First-principles data

Within r2SCAN+U, MnReF6 in P2/c is found to have a bulk modulus of 21 GPa.

Within r2SCAN+U, orthorhombic Cu3Sr2O5 in Cmmm, No. 65 is found to have a bulk modulus of 115 GPa.

FeB-type TiB was studied in DFT (r2SCAN), where its bulk modulus equals 216 GPa.

tetragonal TaOsMg2K4O6F6 in I4/mmm, No. 139 was studied in r2SCAN+U+rVV10, where its bulk modulus equals 129 GPa.

Within r2SCAN+U, rhombohedral ReWCu2O6 in R-3, No. 148 is found to have a bulk modulus of 233 GPa.

Within r2SCAN+U, triclinic TaFeAcSrO6 in P-1, No. 2 is found to have a bulk modulus of 147 GPa.

tetragonal Al8Fe4Nb in I4/mmm, No. 139 was studied in DFT (r2SCAN), where its bulk modulus equals 132 GPa.

Within DFT (r2SCAN), AgBI4 in P-42c is found to have a bulk modulus of 12 GPa.